DFT results

With r²SCAN, we obtain for B2 RhFe (Pm-3m) a density of 9.838 g/cm³, a mean distance to the nearest neighbour of 2.591 Å, a lattice constant a of 2.992 Å and a mean distance from the Fe site to its 8 nearest neighbours of 2.591 Å. In experiments on RhFe (Pm-3m), a = 2.987 Å (CsCl, antiferromagnetic phase).
With GGA-PBEsol, we obtain for Sr8Ir4Fe3Co (R3m) a density of 5.927 g/cm³, a mean distance to the nearest neighbour of 2.756 Å, a lattice constant a of 8.256 Å, a lattice constant c of 24.15 Å and a mean distance from the Fe site to its 3 nearest neighbours of 2.390 Å.
With r²SCAN, we obtain for tetragonal BaAgAl6 (P4/mmm) a density of 3.928 g/cm³, a mean distance to the nearest neighbour of 2.761 Å, a lattice constant a of 4.537 Å, a lattice constant c of 8.360 Å and a mean distance from the Al site to its 5 nearest neighbours of 2.698 Å.
With HSE06, we obtain for monoclinic Pb3TeSeI2 (Cm) a density of 6.498 g/cm³, a mean distance to the nearest neighbour of 3.064 Å, a lattice constant a of 14.94 Å, a lattice constant b of 4.515 Å, a lattice constant c of 8.322 Å and a β of the conventional cell of 99.96 °.
With r²SCAN, we obtain for Sc4RhCo2Mg (R-3m) a density of 5.221 g/cm³, a mean distance to the nearest neighbour of 2.735 Å, a lattice constant a of 4.544 Å, a lattice constant c of 22.67 Å and a mean distance from the Mg site to its 8 nearest neighbours of 2.864 Å.
With r²SCAN, we obtain for orthorhombic perovskite MgTiO3 (Pnma) a density of 4.057 g/cm³, a mean distance to the nearest neighbour of 1.971 Å, a lattice constant a of 5.271 Å, a lattice constant b of 7.407 Å, a lattice constant c of 5.040 Å and a mean distance from the Mg site to its 8 nearest neighbours of 2.309 Å. In the lab, MgTiO3 (geikielite, R-3) shows a density of 3.895 g/cm³.
Calculations on rhombohedral Ru3Ni2Si5 (R-3m) with r²SCAN yield a density of 7.751 g/cm³, a mean distance to the nearest neighbour of 2.480 Å, a lattice constant a of 4.073 Å, a lattice constant c of 25.10 Å and a mean distance from the Ni site to its 8 nearest neighbours of 2.494 Å.
Calculations on monoclinic Pd6Ni (C2/m) with r²SCAN yield a density of 11.41 g/cm³, a mean distance to the nearest neighbour of 2.691 Å, a lattice constant a of 8.636 Å, a lattice constant b of 3.891 Å, a lattice constant c of 6.093 Å and a β of the conventional cell of 97.64 °.
With r²SCAN, we obtain for monoclinic AuSn2Sb3 (Cm) (Cm ordering) a density of 6.533 g/cm³, a mean distance to the nearest neighbour of 2.750 Å, a lattice constant a of 7.948 Å, a lattice constant b of 13.77 Å, a lattice constant c of 7.888 Å and a β of the conventional cell of 109.7 °.
With r²SCAN, we obtain for rhombohedral GaIn4AsBi4 (R3m) a density of 6.761 g/cm³, a mean distance to the nearest neighbour of 2.810 Å, a lattice constant a of 4.638 Å, a lattice constant c of 56.95 Å and a mean distance from the Bi site to its 4 nearest neighbours of 2.881 Å.
Calculations on monoclinic SnHf2SSe5 (Cm) with r²SCAN+D3(BJ) yield a density of 6.590 g/cm³, a mean distance to the nearest neighbour of 2.613 Å, a lattice constant a of 14.12 Å, a lattice constant b of 3.741 Å, a lattice constant c of 8.925 Å and a β of the conventional cell of 105.2 °.
With r²SCAN, we obtain for monoclinic In2Si2O7 (P21/m) a density of 5.090 g/cm³, a mean distance to the nearest neighbour of 1.713 Å, a lattice constant a of 4.949 Å, a lattice constant b of 7.705 Å, a lattice constant c of 7.232 Å and a β of the conventional cell of 109.7 °. Experimentally, In2Si2O7 (C2/m) has a density of 5112 kg/m³.